A-site-ordered perovskite V4Cu3AgO12
functional: r²SCAN
reflectance at 450 nm: 28 %
reflectance at 550 nm: 30 %
reflectance at 633 nm: 34 %
reflectance at 650 nm: 34 %

SnIn2Mg6 (space group P42/mnm, #136)
functional: r²SCAN
reflectance at 450 nm: 86 %
reflectance at 550 nm: 85 %
reflectance at 633 nm: 85 %
reflectance at 650 nm: 84 %